Within PBEsol at r2SCAN's lattice, B on Si's site next to S on C's site in 4H-SiC (P63mc) (4H polytype, charge 0, C3v symmetry) is found to have an interatomic distance d_B–C from the defect B, averaged over 3 adjacent C atoms of 1.686 Å.
The band of the antisymmetric Mo-O stretch of O bonded to In and Mo (2 modes per cell) at the reacting site after the step MoO2Cl2 → MoO2Cl* + Cl* on bare bixbyite In2O3(111) (1.8 nm² cell) was studied in PBEsol (remark: not checked against measurements; other bonds also changed, which the equation doesn't show; the product may have lower forms; rough, from few k-points), where its infrared intensity per cell, sum of the two in-plane polarizations equals 990 km/mol.